Computed values

* orthorhombic ordered Sn₀.₅Ge₀.₅S (Pmn2₁): PBE calculated minimum direct band gap 1.169 eV
* orthorhombic WGeSi (Cmcm), (010)-plane biaxial strain: +1%: PBE calculated energy gap 0.0 eV